Calculated properties

crystal & system & method & remark & electric quadrupole coupling constant C_Q of the O-17 nucleus [MHz] \\
\hline
a-InGaZnO (In:Ga:Zn = 2:1:2) & O atom (bonded to 1 In, 1 Ga and 2 Zn; 2.85 Å from the defect) at interstitial H (charge -1; as H on metal; nearest metals Zn at 1.8 Å, In at 1.8 Å, Zn at 3.0 Å, Ga at 3.0 Å and In at 3.0 Å) & LAK on r2SCAN geometries & such values missed their lab check; a learned potential made the glass; usually not the lowest form at this charge; includes a lasting rearrangement of the glass & -1.31 \\
amorphous indium gallium oxide with an atomic In:Ga ratio of 1:1 & O atom (bonded to 1 In and 2 Ga; 3.56 Å from the defect) at interstitial H (charge -1; as H on metal; nearest metals Ga at 1.7 Å, In at 2.0 Å, In at 2.7 Å, Ga at 3.0 Å and In at 3.6 Å) & HSE06 on r2SCAN geometries & such values missed their lab check; a learned potential made the glass; usually not the lowest form at this charge & 5.68 \\